H-covered 4H-SiC(000-1) with bilayer steps, apart from the reacting sites, reaction B(CH3)3(g) → B(CH3)2* + CH3* (dissociative adsorption; B(CH3)2 goes to the C atom and CH3 to the Si atom) at an atom of a step's edge and a top atom bonded to it (bare Si and bare C), 2.62 nm² cell / r2SCAN+rVV10 / d_B-C (new bond, final state): 1.57 Å / d_C-Si (new bond, final state): 1.89 Å